Computed values

At the DFT-LDA level, CaMgAg2Al2 (space group P-3m1) shows a DOS near EF (about ±0.2 eV) of 0.419 states/eV per atom.